A (110)-oriented surface of AuMoTi2 (space group #123) (t_film = 4.5 Å) was studied in mBEEF (remark: doubtful: it includes the strain energy of another functional's geometry), where its γ_surf equals 1.89 J/m².
Within TM, CoGaSc2 (space group #225) (remark: not the ground state) is found to have a density of electronic states g(E) within roughly 0.4 eV on either side of the Fermi level of 0.548 states/eV per atom, a spin polarisation in the vicinity of the Fermi level of 8.00 % and a maximum spin magnetic moment on a single atom of 1.458 μB.
Within hybrid DFT (HSE06), HfPd5Zn (space group #123) is found to have a density of electronic states g(E) within roughly 0.4 eV on either side of the Fermi level of 0.295 states/eV per atom.
O7Sc2Zr2 (space group #12) was studied in hybrid DFT (HSE06), where its formation energy per atom equals -3.57 eV atom⁻¹.
La6PtSe5 (space group #12) was studied in DFT-PBEsol, where its Debye temperature from elastic constants equals 239.5 K.
Within PET-OMat-S (machine-learned potential), the (110) surface of VNi2Zn (space group P4/mmm) (3.6 Å film) is found to have a γ_surf of 2.15 J/m².
Within optPBE-vdW, As on the P site (next to 3 Ir and 6 Mg) in IrMgP (space group #189) (x_As = 5.56%) is found to have a density of electronic states g(E) within roughly 0.4 eV on either side of the Fermi level of 0.269 states/eV per atom.
Within DFT (r2SCAN), the (010) surface of Ba4SbS2 (space group Cmcm) (14.6 Å film) is found to have a vacuum work function of 2.20 eV.